Compound	Case	Method	Remark	Fermi level above the monoclinic HfO2 VBM at which charge states +2 and 0 have equal formation energy [eV]
near-interface V_O, monoclinic HfO2(001) on amorphous SiO2	2.0 Å from interface 1 in a-SiO2, coordinated by 2 Si	TASK	one site in one model; a nearby site is lower; a lower state of another sort isn't counted; the same calculation in HSE06 missed its lab check	3.32